Simulation summary

Within HSE06, Fe on Ga's site next to Mg on Ga's site in wurtzite GaN (space group P63mc) (charge -1, spin 5/2, about Cs symmetry, nucleus: Ga with 4 N at 1.91 to 1.96 Å, 3.16 Å from the atom with the most spin, mean of 2 alike) (remark: the isotropic part lacks core polarization) is found to have a smallest-magnitude principal value of the ⁶⁹Ga hyperfine tensor of 6.81 MHz, a ⁶⁹Ga A-tensor eigenvalue of intermediate magnitude of 7.52 MHz and a largest-magnitude principal value of the ⁶⁹Ga hyperfine tensor of 11.2 MHz.